Calculated properties

[rVV10] trigonal MoSe6VW (P3m1): total magnetic moment per atom = 0.10 μB per atom
[HSE06] antifluorite Cl6K2Re, +3% uniaxial strain along [001], other dimensions held (remark: not the ground state): total magnetic moment per atom = 0.33 μB per atom